DFT results

At the DFT-PBEsol level, GdSnN (space group P4/nmm) (at 1 GPa) shows a lowest optical phonon at the zone centre (negative if imaginary) of 40.53 cm⁻¹.
At the DFT-PBEsol level, AlSc2In (space group Pmmm) (on the lattice of MgSc2In) shows a lowest optical phonon at the zone centre (negative if imaginary) of 113.6 cm⁻¹.
According to DFT-PBEsol, AlGaHgSc (space group Pmmm) has a density of states within about 0.2 eV of the Fermi level of 0.337 states/eV per atom, a mean Fermi velocity of 7.590 10⁵ m/s, a shear modulus (Hill average) of 50.24 GPa, a Young's modulus (Hill average) of 126.6 GPa, a Poisson's ratio (Hill average) of 0.260 and a longitudinal speed of sound in a polycrystal of 4.431 km/s.
At the DFT (LDA) level, Cu3PTe4 (space group P-43m) shows a formation energy of 0.1 eV per atom.